Simulation summary

Compound  Case  Functional  Remark  Result
the aqueous oxidation of the Si-H bond of SiH-H on an edge of a ten-atom cage cut from silicon and capped with H, as on a (100) face (a cluster model of silicon) by H2O2 with F⁻  3 further explicit waters, etchant at 1 mol/L, its parts already together, multistep oxidation  r2SCAN-D4/SMD//B3LYP-D4  this method missed its lab check; the change with temperature is unreliable  log10 of the Eyring rate constant per bond (s⁻¹) at 80 °C and 1 M preassociated etchant 0.0
4H-SiC  Ga-Si pair (Ga_{Si}–Si_{C}), 4H polytype, charge 0, spin 1/2, on the hexagonal site of Si and the quasi-cubic site of C, about Cs symmetry, nucleus: Si with 3 C at 1.87 to 1.88 Å and 1 Si at 2.15 Å, 2.15 Å from the atom with the most spin, mean of 2 alike  PBEsol on HSE06 geometries  a mean over unlike nuclei or directions  Voronoi atomic spin population ρ 0.023 electrons
monoclinic Ga2O3  substitutional Ca on the Ga site (Ca_{Ga}), 6-fold O-coordinated Ga site, mean distance 2.00 Å, total magnetic moment 2 μB for q = +1 and 1 μB for q = 0, metastable configuration for q = 0  DD-r2SCAN  the carrier changes its orbital on the way; such barriers missed their lab check, and real ones can be far lower  Marcus-theory energy barrier to electron capture, initial charge +1 1.71 eV
amorphous InZnO_x (In/Zn = 5/1)  O atom (bonded to 3 In and 1 Zn; 2.70 Å from the defect) at an O vacancy with one H 2.8 Å away (charge -1; as H on metal; the missing O was bonded to 3 In; the metals nearest to the vacant site are In at 1.5 Å, In at 1.9 Å, In at 2.3 Å, In at 2.8 Å and In at 3.4 Å)  r²SCAN  such values missed their lab check; a learned potential made the glass; metals trap two of the electrons, and in HSE06 such forms are almost never as stable as charge +1  ¹⁷O NMR quadrupolar coupling parameter C_Q -1.88 MHz; quadrupole asymmetry parameter η 0.16